Calculated properties

tetragonal Co3Sc2Zr (P4/mmm, #123)
functional: PBEsol+SOC
remark: doubtful
net moment: 0.1 μB per atom

Rb2CuAgHfTe4 (C222), at 1 GPa
functional: r²SCAN
volume: 32 Å³ per atom

tetragonal InMg5Ni (P4/mmm, #123)
functional: GAM
energy of formation: 0.1 eV per atom

rhombohedral F6FeNi (R-3, #148), under 4 GPa
functional: r²SCAN
density of states within about 0.2 eV of the Fermi level: 0.225 states/eV per atom
spin polarisation near the Fermi level: 100 %
largest spin moment on one atom: 3.976 μB

rhombohedral Nb3Ru4Sn (R-3m, #166)
functional: optB88-vdW
remark: doubtful: it includes the strain energy of another functional's geometry
energy of formation: -0.1 eV per atom

Sr6SnSiNF (F-43m)
functional: GGA-PBEsol
remark: without LO-TO splitting
top optical phonon: 393 cm⁻¹

monoclinic rhodium diantimonide (RhSb2) (P21/c, #14), -1.2% strain applied along the [100] axis
functional: HSE06
calculated band gap: 0.2 eV

rhombohedral Cd3Pb4S3Se4 (R3m, #160)
functional: LDA
calculated band gap: 0.5 eV

Rb2PdS2 (Cmc21)
functional: vdW-DF3-opt1
remark: doubtful: it includes the strain energy of another functional's geometry
energy of formation: -1.0 eV per atom

monoclinic AsPd5 (C2/m, #12)
functional: r²SCAN
calculated band gap: 0.0 eV
lab value: AsPd5 (complex): band gap = 0 eV (a metal, no gap)

trigonal CCrHfN (P3m1, #156)
functional: MACE-MPA-0 (machine-learned potential)
remark: not the ground state
elastic constant C44: 40.10 GPa
Poisson's ratio (Hill average): 0.326
longitudinal speed of sound in a polycrystal: 5.660 km/s
transverse speed of sound in a polycrystal: 2.874 km/s
elastic Debye temperature: 436.4 K

Au5NiBi (P4/mmm)
functional: PBEsol+DMFT
largest lasting moment of a d shell in the paramagnet: 0.652 μB
largest instantaneous moment of a d shell: 1.030 μB